Computed values

When Mg5Pd6Cu (space group Immm) is calculated with r2SCAN, the interband ε2 (0.5 eV) is 46, the interband ε2 (0.75 eV) is 27, the interband ε2 (1 eV) is 17, the interband ε2 (1.25 eV) is 12, the interband ε2 (1.5 eV) is 12 and the interband ε2 (2 eV) is 11.